Computed values

GGA-PBEsol run on trigonal KAg₂TlSe₂ in P3̄m1 finished: isotropic shear modulus μ (Hill approximation) = 16.62 GPa, polycrystalline Young's modulus (Hill) = 43.21 GPa, single-crystal elastic constant C11 = 83.43 GPa, single-crystal elastic constant C12 = 46.68 GPa, single-crystal elastic constant C13 = 19.76 GPa, single-crystal elastic constant C33 = 33.84 GPa
PET-OMAD-S (machine-learned potential) run on hexagonal Lu₅Sb₃S in P6₃/mcm finished: isotropic shear modulus μ (Hill approximation) = 36.06 GPa, polycrystalline Young's modulus (Hill) = 92.34 GPa, single-crystal elastic constant C11 = 136.2 GPa, single-crystal elastic constant C12 = 53.55 GPa, single-crystal elastic constant C13 = 38.50 GPa, single-crystal elastic constant C33 = 105.3 GPa
MACE-MPA-0 (machine-learned potential) run on Mg7Sn in P-6m2 finished: isotropic shear modulus μ (Hill approximation) = 16.36 GPa, polycrystalline Young's modulus (Hill) = 43.25 GPa, single-crystal elastic constant C11 = 62.59 GPa, single-crystal elastic constant C12 = 30.15 GPa, single-crystal elastic constant C13 = 27.92 GPa, single-crystal elastic constant C33 = 66.71 GPa
MACE-MPA-0 (machine-learned potential) run on tetragonal Nb₄TaC₄ in I4/m finished: isotropic shear modulus μ (Hill approximation) = 142.1 GPa, polycrystalline Young's modulus (Hill) = 362.0 GPa, single-crystal elastic constant C11 = 467.5 GPa, single-crystal elastic constant C12 = 155.8 GPa, single-crystal elastic constant C13 = 150.9 GPa, single-crystal elastic constant C33 = 557.0 GPa
PET-OMAD-S+D3(BJ) (machine-learned potential) run on In2GaAl2BAs6 in P1, P1 order with 60% unlike pairs finished: isotropic shear modulus μ (Hill approximation) = 34.92 GPa, polycrystalline Young's modulus (Hill) = 89.96 GPa, max. Γ phonon freq. (computed cell) = 598.8 cm-1, relative energy vs. the Cm ordering with 30% heteroatomic pairs = 0.115 meV per atom, νH = 0.288, hardness (Vickers, empirical estimate) = 5.272 GPa
PET-OMAD-S (machine-learned potential) run on trigonal KCdBiBr₆ in P312 finished: isotropic shear modulus μ (Hill approximation) = 4.20 GPa, polycrystalline Young's modulus (Hill) = 11.32 GPa, single-crystal elastic constant C11 = 26.19 GPa, single-crystal elastic constant C12 = 15.25 GPa, single-crystal elastic constant C13 = 8.84 GPa, single-crystal elastic constant C33 = 10.62 GPa
PET-OMat-S+D3(BJ) (machine-learned potential) run on wurtzite ZnTe in P63mc finished: isotropic shear modulus μ (Hill approximation) = 20.46 GPa, polycrystalline Young's modulus (Hill) = 53.94 GPa, single-crystal elastic constant C11 = 78.59 GPa, single-crystal elastic constant C12 = 41.09 GPa, single-crystal elastic constant C13 = 26.39 GPa, single-crystal elastic constant C33 = 100.3 GPa [experiment: ZnTe (F-43m): shear modulus 23.5 GPa, Young's modulus 60 GPa (polycrystal, 298 K)]
MACE-MPA-0 (machine-learned potential) run on monoclinic MoP₂ (molybdenum diphosphide) in C2/m finished: isotropic shear modulus μ (Hill approximation) = 88.65 GPa, polycrystalline Young's modulus (Hill) = 225.9 GPa, energy difference ΔE with respect to the Cmc21 phase = 70.00 meV per atom, νH = 0.274, polycrystalline longitudinal sound velocity = 6.947 km/s, polycrystalline transverse sound velocity = 3.876 km/s
PET-OMat-S (machine-learned potential) run on monoclinic Ag₈Al in C2/m finished: isotropic shear modulus μ (Hill approximation) = 22.19 GPa, polycrystalline Young's modulus (Hill) = 61.44 GPa, νH = 0.385, polycrystalline longitudinal sound velocity = 3.551 km/s, polycrystalline transverse sound velocity = 1.537 km/s, θD from the mean sound velocity = 199.2 K
SevenNet-0 (machine-learned potential) run on monoclinic Mg₂FeTaN₄ in P2/m (remark: not the ground state) finished: isotropic shear modulus μ (Hill approximation) = 61.10 GPa, polycrystalline Young's modulus (Hill) = 162.6 GPa, max. Γ phonon freq. (computed cell) = 597.9 cm-1, νH = 0.331, polycrystalline longitudinal sound velocity = 5.947 km/s, polycrystalline transverse sound velocity = 2.992 km/s
AM05 run on tetragonal Ta₂MnIn in P4/mmm (remark: doubtful: differences from other cells or methods may come from unequal k-meshes, smearings or other settings) finished: isotropic shear modulus μ (Hill approximation) = 73.26 GPa, polycrystalline Young's modulus (Hill) = 192.9 GPa, single-crystal elastic constant C44 = 54.25 GPa
vdW-DF2 run on tetragonal TiGeO₄ in I4̄, constrained to the SiGeO₄ lattice finished: isotropic shear modulus μ (Hill approximation) = 5.71 GPa, polycrystalline Young's modulus (Hill) = 16.00 GPa, single-crystal elastic constant C11 = 41.24 GPa, single-crystal elastic constant C12 = 11.60 GPa, single-crystal elastic constant C13 = 27.96 GPa
GGA-PBEsol run on tetragonal In₄NPAs₂ in P4̄m2 finished: isotropic shear modulus μ (Hill approximation) = 28.81 GPa, polycrystalline Young's modulus (Hill) = 76.04 GPa, single-crystal elastic constant C11 = 117.3 GPa, single-crystal elastic constant C12 = 40.71 GPa, single-crystal elastic constant C13 = 56.77 GPa, single-crystal elastic constant C33 = 90.92 GPa
PET-OMat-S (machine-learned potential) run on tetragonal PbGe₃ in I4̄2d finished: isotropic shear modulus μ (Hill approximation) = 26.34 GPa, polycrystalline Young's modulus (Hill) = 66.50 GPa, single-crystal elastic constant C11 = 70.75 GPa, single-crystal elastic constant C12 = 34.14 GPa, single-crystal elastic constant C13 = 34.99 GPa, single-crystal elastic constant C33 = 69.87 GPa
r2SCAN meta-GGA run on CsSrP in P4/nmm, on the lattice of CsCaP finished: isotropic shear modulus μ (Hill approximation) = 11.25 GPa, polycrystalline Young's modulus (Hill) = 30.11 GPa, single-crystal elastic constant C11 = 50.34 GPa, single-crystal elastic constant C12 = 19.48 GPa, single-crystal elastic constant C13 = 22.50 GPa
PET-OMat-S (machine-learned potential) run on trigonal Nb₂WSi₃C₆ in P3m1 finished: isotropic shear modulus μ (Hill approximation) = 75.64 GPa, polycrystalline Young's modulus (Hill) = 201.0 GPa, single-crystal elastic constant C11 = 318.7 GPa, single-crystal elastic constant C12 = 122.1 GPa, single-crystal elastic constant C13 = 124.0 GPa, single-crystal elastic constant C33 = 386.1 GPa
PET-OMat-S (machine-learned potential) run on LaAg4Al3 in R-3m finished: isotropic shear modulus μ (Hill approximation) = 23.48 GPa, polycrystalline Young's modulus (Hill) = 63.90 GPa, single-crystal elastic constant C11 = 133.5 GPa, single-crystal elastic constant C12 = 67.85 GPa, single-crystal elastic constant C13 = 47.93 GPa, single-crystal elastic constant C33 = 104.6 GPa
PET-OMat-S (machine-learned potential) run on Zr4NiPdGe2Si2 in Cm finished: isotropic shear modulus μ (Hill approximation) = 73.96 GPa, polycrystalline Young's modulus (Hill) = 189.5 GPa, νH = 0.281, polycrystalline longitudinal sound velocity = 5.849 km/s, polycrystalline transverse sound velocity = 3.228 km/s, θD from the mean sound velocity = 415.6 K
PET-OMat-S (machine-learned potential) run on rhombohedral KRhSe₂ in R3̄m finished: isotropic shear modulus μ (Hill approximation) = 28.45 GPa, polycrystalline Young's modulus (Hill) = 71.85 GPa, single-crystal elastic constant C11 = 113.7 GPa, single-crystal elastic constant C12 = 30.77 GPa, single-crystal elastic constant C13 = 30.16 GPa, single-crystal elastic constant C33 = 62.55 GPa
PET-OMat-S (machine-learned potential) run on hexagonal NbFe₆Ge₄Si₂ in P6/mmm finished: isotropic shear modulus μ (Hill approximation) = 76.26 GPa, polycrystalline Young's modulus (Hill) = 194.3 GPa, νH = 0.274, polycrystalline longitudinal sound velocity = 5.659 km/s, polycrystalline transverse sound velocity = 3.156 km/s, θD from the mean sound velocity = 445.8 K
Stillinger-Weber (force field) run on trigonal Cd₆S₄SeTe in P3m1 finished: isotropic shear modulus μ (Hill approximation) = 33.99 GPa, polycrystalline Young's modulus (Hill) = 85.01 GPa, single-crystal elastic constant C11 = 103.5 GPa, single-crystal elastic constant C12 = 35.13 GPa, single-crystal elastic constant C13 = 31.21 GPa, single-crystal elastic constant C33 = 108.8 GPa
PET-OMat-S (machine-learned potential) run on rhombohedral MnPb₃S₂Te₂ in R3̄m finished: isotropic shear modulus μ (Hill approximation) = 11.35 GPa, polycrystalline Young's modulus (Hill) = 31.49 GPa, single-crystal elastic constant C11 = 51.65 GPa, single-crystal elastic constant C12 = 45.47 GPa, single-crystal elastic constant C13 = 38.30 GPa, single-crystal elastic constant C33 = 75.75 GPa
SevenNet-0 (machine-learned potential) run on rhombohedral Ti₃Si₄C₇ in R3m finished: isotropic shear modulus μ (Hill approximation) = 51.88 GPa, polycrystalline Young's modulus (Hill) = 143.2 GPa, single-crystal elastic constant C11 = 311.1 GPa, single-crystal elastic constant C12 = 150.6 GPa, single-crystal elastic constant C13 = 130.2 GPa, single-crystal elastic constant C33 = 339.5 GPa
PET-OMat-S+D3(BJ) (machine-learned potential) run on TlGa3Al3Sb7 in R3m finished: isotropic shear modulus μ (Hill approximation) = 24.92 GPa, polycrystalline Young's modulus (Hill) = 63.87 GPa, single-crystal elastic constant C11 = 85.48 GPa, single-crystal elastic constant C12 = 30.95 GPa, single-crystal elastic constant C13 = 27.70 GPa, single-crystal elastic constant C33 = 94.70 GPa